First-principles data

TiRhAl5 (space group P4/mmm), neutral Rh vacancy, 28-atom cell by PBEsol → density of states within about 0.4 eV of the Fermi level 0.444 states/eV per atom
K₂Mo₃As₃ (space group P6̄m2), W_Mo (site 2 of 2), 1/12 substitution by HSE06 (remark: doubtful: the cell isn't fully relaxed) → density of states within about 0.4 eV of the Fermi level 0.306 states/eV per atom